Simulation summary

## PbGe₃Si₄C₄Sn₄ in C2, No. 5
DFT (PBEsol) results
remark: doubtful: it relaxed to a cell whose proportions differ from the given one's by over 8%
mixing enthalpy with respect to I212121 GeSiCSn and I212121 PbSiCSn: 26.42 meV atom⁻¹